| formula | symmetry | case | theory | result |
|---|---|---|---|---|
| Al₃Ga₃P₂As₂Sb₂ | #7 | 2 + 2 superlattice | GGA-PBEsol | formation enthalpy -0.26 eV/atom |
| InSe | - | sheet | HSE | theoretical direct band gap 2.486 eV |